Computed values

orthorhombic CsSnCl<sub>3</sub> (cesium tin chloride) (Pnma, No. 62)
functional: HSE06
theoretical band gap: 1.82 eV
expt.: CsSnCl3 (phase not stated): band gap 2.8 eV

monoclinic Er<sub>3</sub>CoI<sub>3</sub> (P2<sub>1</sub>/m, No. 11), (100) surface, no spin
functional: r2SCAN+rVV10
work function: 3.72 eV

tetragonal Ba<sub>3</sub>NiScGeO<sub>4</sub> (P4/nmm, No. 129)
functional: r2SCAN+rVV10
density: 5.87 g/cm³
energy above competing phases: 12 meV/atom
cohesive energy: 5.69 eV/atom
states at Fermi level: 0.12 per eV per atom

monoclinic PbSn<sub>9</sub>O<sub>20</sub> (P2/m, No. 10)
functional: DD-RSH-CAM with spin-orbit coupling
theoretical band gap: 3.71 eV

monoclinic Er<sub>11</sub>Ni<sub>8</sub>Bi<sub>11</sub> (C2, No. 5), (001) surface
functional: r²SCAN
adsorption energy of whole CH4 in r2SCAN: -0.20 eV

Li2NbO3 (Immm)
functional: r²SCAN
theoretical band gap: 0.00 eV

monoclinic Ru<sub>3</sub>Rh (C2/m, No. 12)
functional: r²SCAN
volume: 13.5 Å³ per atom

Hf36Al4Si16O (Cm), no spin
functional: r²SCAN
volume: 18.4 Å³ per atom

trigonal Co<sub>18</sub>Au<sub>20</sub>Ge<sub>3</sub> (P-3, No. 147)
functional: r²SCAN
volume: 14.6 Å³ per atom

orthorhombic Zn<sub>3</sub>In<sub>2</sub>GaAs<sub>3</sub>Te<sub>3</sub> (Pmm2, No. 25)
functional: HSE06
theoretical band gap: 1.24 eV

tetragonal BaScGe (P4/nmm, No. 129)
functional: r²SCAN
net moment: 0.28 μB per atom

NaAlGe (R-3m)
functional: r²SCAN
net moment: 0.00 μB per atom

monoclinic Ni<sub>2</sub>Pt<sub>4</sub>AgAu<sub>3</sub> (C2/m, No. 12)
functional: r2SCAN+rVV10
theoretical band gap: 0.00 eV

hexagonal Cu<sub>3</sub>Sc<sub>2</sub>GaO<sub>6</sub> (P6<sub>3</sub>/mcm, No. 193)
functional: r²SCAN
density: 5.09 g/cm³
energy above competing phases: 35 meV/atom

cubic CuIn<sub>5</sub>Se<sub>4</sub>S<sub>4</sub> (F-43m, No. 216)
functional: r2SCAN+rVV10
net moment: 0.00 μB per atom

rhombohedral CuGe<sub>8</sub>Se<sub>8</sub> (R3m, No. 160)
functional: r2SCAN+rVV10
volume: 23.3 Å³ per atom

tetragonal Cs<sub>2</sub>SiTe<sub>3</sub> (P4<sub>2</sub>/m, No. 84)
functional: r2SCAN+rVV10
elongation of the equilibrium shape: 1
flatness of the equilibrium shape: 1.44
mean surface energy of the equilibrium shape: 0.18 J/m²
formation energy of a 5 nm particle: -0.741 eV per atom
sphericity of the equilibrium shape: 0.92

Li2ZnGeSe4 (I-4)
functional: r2SCAN+rVV10
energy of formation: -0.89 eV per atom

trigonal Au<sub>4</sub>In<sub>3</sub>Sb<sub>3</sub> (P3m1, No. 156)
functional: r²SCAN
shear modulus: 10 GPa
Young's modulus: 30 GPa

orthorhombic Pt<sub>5</sub>Zn<sub>3</sub> (Cmmm, No. 65), neutral platinum vacancy, Pt-rich
functional: r²SCAN
defect formation energy: 1.23 eV

rhombohedral Y<sub>3</sub>InSbAsTe<sub>2</sub> (R3m, No. 160)
functional: r²SCAN
volume: 30.2 Å³ per atom

orthorhombic La<sub>3</sub>Si<sub>4</sub> (Immm, No. 71)
functional: r²SCAN
shear modulus: 49 GPa
Young's modulus: 121 GPa

orthorhombic Fe<sub>13</sub>Pt<sub>3</sub> (Amm2, No. 38), (010) surface
functional: r²SCAN
surface energy: 2.31 J/m²

LaCo2Al9 (P6/mmm), (21-31) surface, no spin
functional: r²SCAN
surface energy: 1.44 J/m²

tetragonal SrRh<sub>2</sub>Ge<sub>2</sub> (I4/mmm, No. 139)
functional: r²SCAN
density: 7.64 g/cm³
energy above competing phases: -110 meV/atom
cohesive energy: 4.94 eV/atom
states at Fermi level: 0.27 per eV per atom

orthorhombic MgZnSiO<sub>4</sub> (Pnma, No. 62)
functional: HSE06
volume: 10.5 Å³ per atom

orthorhombic MoGeSi (Pnma, No. 62)
functional: r²SCAN
net moment: 0.00 μB per atom

tetragonal Mn<sub>3</sub>Al (I4/mmm, No. 139), (100) surface
functional: r²SCAN
surface energy: 1.88 J/m²

cubic Tm<sub>2</sub>Ge<sub>2</sub>O<sub>7</sub> (thulium pyrogermanate) (Fd-3m, No. 227)
functional: HSE06
remark: 4f levels left out
theoretical band gap: 5.44 eV

orthorhombic Ba<sub>2</sub>La<sub>2</sub>GeS<sub>3</sub> (Pmma, No. 51)
functional: r2SCAN+rVV10
shear modulus: 33 GPa
Young's modulus: 82 GPa

monoclinic ordered Rb<sub>0.5</sub>Na<sub>0.25</sub>Li<sub>0.25</sub>CaI<sub>3</sub> (P2<sub>1</sub>/c, No. 14)
functional: r2SCAN+rVV10
bulk modulus: 17 GPa

Hg<sub>2</sub>Ta<sub>2</sub>O<sub>7</sub> pyrochlore
functional: r2SCAN+rVV10
net moment: 0.00 μB per atom